Simulation summary

Crystal & Symmetry & Method & Remark & Result \\
\hline
ScInAl$_2$N$_4$ & R$\bar{3}$m & PBE & - & m$_e$* 0.48 m0 \\
trigonal KRb2AgCr2O8 & P-3m1, no. 164 & PBE+U & doubtful & orientationally averaged effective hole mass (harmonic average) 5.345 m0 \\